| formula | case | method | nuclear quadrupole coupling constant CQ of ⁷³Ge [MHz] | net spin within the atom's Voronoi cell [electrons] |
|---|---|---|---|---|
| tetragonal germanium dioxide | vacancy–Si complex (V_{Ge}–Si_{Ge}), charge -2, spin 1, about C1 symmetry, nucleus: Ge with 6 O at 1.85 to 1.91 Å, 1.91 Å from the atom with the most spin | r2SCAN on HSE06 geometries | 12.0 | -0.009 |